Calculated properties

At the rev-vdW-DF2 level, CF4 adsorbed on Cu(111) (remark: this method missed its lab check on binding energies) shows a harmonic free energy of adsorption at 10 Pa (200 °C) of 0.91 eV, a harmonic free energy of adsorption at 10 Pa (300 °C) of 1.11 eV and a harmonic free energy of adsorption at 10 Pa (400 °C) of 1.31 eV.